| Formula | Symmetry | System | Method | Remark | Result |
|---|---|---|---|---|---|
| Si2GeSn | P2/m | (100) facet, 13.3 Å film, hydrogen-capped | PBEsol | - | workfunction 4.12 eV |
| In6GaP5As2 | Cm | Ga_As^{×} defect (site 2 of 2), 42-atom cell | HSE06 | - | calculated ε(lowest unoccupied) − ε(highest occupied) 0.000 eV |
| tetragonal GeO2 | - | Pb_Ge defect, 1 in 8 | SOGGA | - | substitution energy E_sub 3.91 eV |
| Chevrel phase CaMo6S8 | - | - | r2SCAN+rVV10 | - | electronic density of states near the Fermi level (within about 0.4 eV) 0.516 states/eV per atom |
| Nb2TiVO8 | Imm2 | - | PET-OMat-S (machine-learned potential) | - | incompressibility 169 GPa |
| Cd2Hf2Pt3 | Cm | - | PBEsol | doubtful: it relaxed to a cell whose proportions differ from the given one's by over 8% | electronic density of states near the Fermi level (within about 0.4 eV) 0.479 states/eV per atom |
| V2Ni13 | P-1 | (010) facet, 11.4 Å film | MEAM (force field) | - | γ_surf 2.31 J/m2 |
| Lu3Al5O12 | Ia-3d | Y substituting for Lu, 1 in 12 | HSE06 | - | unit cell dimension a 11.91 Å; doped-site bond distance d_avg, averaged over the 8 nearest neighbours 2.362 Å; relative change in volume per atom 0.186 % |
| HfCuGe2 | P4/nmm | (100) surface, 7.5 Å film | vdW-DF3-opt1 | - | electronic density of states near the Fermi level (within about 0.2 eV) 0.627 states/eV per atom |
| Al5N3As2 | C2 | - | r²SCAN | - | calculated band gap Eg 1.41 eV |
| ZrNbCGe | P-3m1 | - | PET-OMat-S (machine-learned potential) | - | incompressibility 168 GPa |
| Mn2Fe3Ga3 | Pmmm | neutral Fe vacancy (site 1 of 3), 32-atom cell | PBEsol | - | electronic density of states near the Fermi level (within about 0.4 eV) 0.729 states/eV per atom; spin polarization ratio near the Fermi energy -33.10 %; total spin magnetic moment of the cell 42.54 μB; highest spin moment of any atom 2.632 μB |
| SrPt2CuSi2 | P-3m1 | (10-10) surface, 3.6 Å film | HSE06 | - | electronic density of states near the Fermi level (within about 0.2 eV) 0.457 states/eV per atom |
| Mg3Cd5S6Se2 | Cm | - | r²SCAN | - | unit cell dimension a 27.91 Å; length of lattice vector b 4.157 Å; c-axis length 7.186 Å |
| Ba2Cu3O5 | Cmmm | V_Cu^{×} defect (site 2 of 2), 50-atom cell | rMS-RPBEl | - | electronic density of states near the Fermi level (within about 0.4 eV) 0.261 states/eV per atom |
| Ti4FeNi | Cmmm | - | PBEsol | - | enthalpy of formation -0.28 eV atom⁻¹ |
| YScZr6Cu4 | I4mm | - | HSE06 | - | Debye temperature from elastic constants 321.7 K |
| TaVB3 | Cmcm | (001) facet, 7.6 Å film | PBEsol | - | workfunction 4.63 eV |
| V2MoAu | P4/mmm | neutral vanadium-on-Au antisite, 32-atom cell | PBEsol | - | electronic density of states near the Fermi level (within about 0.4 eV) 1.053 states/eV per atom |
| KNiAu3C6N6 | P312 | N_C^{×} defect, 34-atom cell | r²SCAN | - | total spin magnetic moment of the cell 3 μB; highest spin moment of any atom 1.704 μB |
| SrSn2Te3 | P-3m1 | neutral Sn vacancy, 24-atom cell, from the pure elements | HSE06 | doubtful: it includes the strain energy of another functional's geometry | E_form 1.56 eV |
| Zr3C2Sn | P63/mmc | V_C^{×} defect, 36-atom cell, from the pure elements | r²SCAN | - | E_form 3.02 eV |
| SrRhAuGa2 | Cmme | Co_Rh defect, 1 in 6 | N12 | doubtful: it includes the strain energy of another functional's geometry | substitution energy E_sub 1.13 eV |
| BaCuSe2 | P4/nmm | (001) surface, 9.4 Å film | r2SCAN+SOC | - | workfunction 4.83 eV |